Computed values

We ran DFT (r2SCAN) on the (201̄) VCr₂S₄ surface (#12) (S termination above Cr) and found that its γ_surf is 0.52 J m-2.
We ran hybrid DFT (HSE06) on Ge vacancy in Cu2CdGeSe2S2 (Fmm2) and found that its double donor level (2+/+) above Ev is 0.39 eV, its double donor level (2+/+) below Ec is 0.83 eV, its double acceptor level (-/2-) above Ev is 0.86 eV and its double acceptor level (-/2-) below Ec is 0.36 eV.
When N replacing O (N_O) in WSrBa₂O₆ (#12) (site 8j at 0.04 0.27 0.32, in the growth that favours it most) is calculated with r²SCAN with HSE06 band edges, the defect formation energy ΔHD,q (q = +3, EF = EV) is -2.64 eV, the defect formation energy ΔHD,q (q = +2, EF = EV) is -1.92 eV, the defect formation energy ΔHD,q (q = +1, EF = EV) is -0.11 eV, the defect formation energy ΔHD,q (q = 0, EF = EV) is 2.13 eV and the defect formation energy ΔHD,q (q = -1, EF = EV) is 3.93 eV.
When Li on Cd's site in MgCdSe2 (P-4m2) is calculated with r²SCAN+rVV10 with HSE06 band edges (remark: further charges may be stable), the luminescence band width at 300 K for capture of an electron by the defect with charge 0 is 0.45 eV.
We ran r²SCAN+rVV10 on C₁₀H₈Hg₂N₆S₄ (#15) and found that its area-normalized exfoliation energy is 11.2 meV/Å², its energy cost per atom of exfoliating a layer is 23 meV/atom and its ionisation energy of the monolayer is 6.39 eV.
We ran DFT (r2SCAN) on the (101) NiCo₄ surface (#87) (a half layer of Ni termination above Co) and found that its sphere-integrated magnetisation of the outermost nickel atoms is 0.88 μB and its sphere-integrated magnetisation of the outermost cobalt atoms is 2.08 μB.
When the (11-1) surface of AgAlSeS (Cc) (ending in Se over Al, from the bulk band edges) is calculated with DFT (r2SCAN), the IP is 6.23 eV.
When an interstitial H atom (Hᵢ) in orthopyroxene magnesium metagermanate (in the growth that favours it most) is calculated with r²SCAN with HSE06 band edges, the defect formation energy ΔHD,q (q = +1, EF = EV) is -2.32 eV and the defect formation energy ΔHD,q (q = -1, EF = EV) is 6.12 eV.